When double perovskite LiLa₂OsO₆ is calculated with r2SCAN, the density is 7.61 g/cc, the energy relative to competing phases is -48 meV per atom and the cohesive energy is 6.18 eV/atom.